DFT results

r2SCAN+SOC run on V3W2Mo3 (Immm) finished: near-Fermi-level density of states (DOS, window half-width ≈ 0.2 eV) = 0.531 states/eV per atom
PBEsol+DMFT run on WMo3Se6Te2 (Pm), S substituting for Te (STe) (next to 2 Mo and 1 W), 1-in-4 replacement finished: max. long-lived d moment (PM state) = 0.045 μB, largest equal-time local magnetic moment of any d shell = 1.762 μB